Task: estimate the r2SCAN meta-GGA result for a (100) slab of triclinic Zr23S32 [P1] (top layer ZrS2 (out of Zr5S8), then Zr, Zr4S7 (out of Zr4S8) and Zr6S8 and, on the other side, top layer S (out of Zr4S8), then Zr4S6 (out of Zr5S8) and ZrS).
Answer: mean surface excess energy per unit area 0.78 J/m2 and mean surface stress (fxx + fyy)/2 (tension positive) 0.2 N/m

Task: estimate the PBE0 result for Si on Zr's site next to interstitial F in monoclinic ZrO2 [P21/c] (remark: the host may rearrange around Si_Zr–F_i(0); Si_Zr–F_i can rearrange into a lower defect; the host may rearrange around F_i(0); F_i can rearrange into a lower defect).
Answer: pairing energy for (Si_Zr-F_i)^{×} from Si_Zr^{×} + F_i^{×} (isolated defects minus complex) 0.80 eV